Calculations on the reaction Cu(P(CH3)3)(Cp)* → Cu(cyclo[CCHCHCHCH])(P(CH3)3)* + H* on Cu(111) with optB88-vdW//rev-vdW-DF2 (remark: this method puts whole depositions too far uphill; an adsorbate's ring lies on the surface, and has nearly left its metal) yield an energy change of the surface reaction, each species adsorbed on its own of 0.17 eV.
With r2SCAN+rVV10//rev-vdW-DF2, we obtain for the loss of one Cl atom from adsorbed RhCl(CO)2 to the Rh(100) surface, leaving Rh(CO)2* and Cl* (remark: this method puts whole depositions too far uphill) an energy change of the surface reaction, each species adsorbed on its own of -0.59 eV.
With HSE06-D3(BJ)//r2SCAN+rVV10, we obtain for the reaction O-H* + O-Y(OH)2* → (O)2Y(OH)* + H2O (condensation; following O-H* + YCp3 → O-Y(C5H5)2* + CpH and then O-Y(C5H5)2* + H2O → O-Y(C5H5)(OH)* + CpH and then O-Y(C5H5)(OH)* + H2O → O-Y(OH)2* + CpH; the grafted Y is bonded to one O and two OH of the surface) on hydroxylated α-phase Al2O3(0001) at 15.3 bridging OH per nm² (lateral cell size 1.37 nm²) (remark: not checked against measurements) an E(separated products) − E(initial state) of 1.51 eV, a best-site reaction energy to the separated products of 1.07 eV, an energy of reaction to the adsorbed products, without desorption of 0.61 eV and a volatile by-product desorption energy of 0.91 eV.
Calculations on the reaction Al(CH3)2Br* → Al(CH3)Br* + CH3* on Al-terminated D023-ZrAl3(110) with RPBE//rev-vdW-DF2 (remark: this method puts whole depositions too far uphill) yield an energy change of the surface reaction, each species adsorbed on its own of -0.21 eV.
Calculations on the reaction Ge-Ge + HCl → Ge-Cl + H-Ge of one molecule with one Ge-Ge bond in amorphous-phase GeSe (bond length 2.59 Å (site chosen for a low product energy), attacked Ge bonded to 2 Se and 1 Ge, leaving Ge bonded to 3 Se and 1 Ge, angles to the bond 107°, 116° and 122°) with PBE0-D3(BJ) on r2SCAN+rVV10 geometries (remark: the same calculation in r2SCAN+rVV10 missed its lab check on reaction energies; a learned potential made the glass; the molecule splits at another bond first) yield an overall reaction energy from the free gas molecule and guest-free glass to the product (negative if downhill) of -0.41 eV.
With r2SCAN+rVV10, we obtain for the etch step (*N)2SiF2 + Cl(g) → (*N)SiClF2 + *N• (Cl• breaking the Si-N back bond, from the Si side; once the site has reacted with 1 HF; the site also has a dative bond to *NH2) on β-phase Si3N4(0001) with surface densities of 6.0 nm⁻² for fluorine and 6.0 nm⁻² for NH (A = 1.50 nm² per surface cell) (remark: not checked against measurements; other bonds change too; without the halogen atom's spin-orbit coupling) a ΔE from the separated reactants to the product of -0.83 eV and a reaction energy relative to the separated reactants, at the most favorable site found of -0.85 eV.
With optB88-vdW//rev-vdW-DF2, we obtain for the surface reaction HCOOH* → CHOH* + O* on the (111) face of iridium at an initial methylcyclopentadienyl (MeCp) coverage of 1.9 nm⁻² (lateral cell area: 1.61 nm²) (remark: not checked against measurements) an energy change of the surface reaction, each species adsorbed on its own of 0.17 eV.
Calculations on the reaction SiH2I2* → SiH2I* + I* on Si-terminated CoSi2(111) precovered with 6.3 CH2CHCH2 per nm² (1.12 nm² cell) with r2SCAN+rVV10//rev-vdW-DF2 (remark: not checked against measurements; the surface itself rearranges; the layer rearranges into a higher form than its reference, and a lower one may exist; the search may have missed a lower arrangement of the layer) yield an energy change of the surface reaction, each species adsorbed on its own of 1.63 eV.
With optB88-vdW//rev-vdW-DF2, we obtain for the reaction CHNC* → CH* + CN* on Pt(111) (remark: not checked against measurements) an energy change of the surface reaction, each species adsorbed on its own of -0.35 eV.
With rev-vdW-DF2 on r2SCAN+rVV10 geometries, we obtain for the reaction C=C + HCl → C(Cl)-CH of one molecule with one C=C bond in hydrogenated amorphous carbon with 36 atomic percent hydrogen (simulated as C96H54) (minimum from a search over such bonds) (remark: the same calculation in r2SCAN+rVV10 missed its lab check on reaction energies; the glass is a bond-switching model) an overall reaction energy from the free gas molecule and guest-free glass to the product (negative if downhill) of -1.54 eV.
With r2SCAN+rVV10, we obtain for the reaction ZnEt* → Zn* + Et* (further dissociation; following ZnEt2 → ZnEt* + Et*; the grafted Zn is bonded to one N of the surface) on TiN(100) clean surface (lateral cell area of 1.16 nm²) (remark: not checked against measurements; its electronic state is in doubt; the initial surface has a lower form) an energy of reaction of -0.12 eV.
With optB88-vdW//rev-vdW-DF2, we obtain for the reaction SiH3CH3* → SiH2CH3* + H* on Si-terminated PtSi(011) (axes b < a < c) precovered with 3.8 CH3 per nm² (1.58 nm² cell) (remark: not checked against measurements) an energy change of the surface reaction, each species adsorbed on its own of -1.21 eV.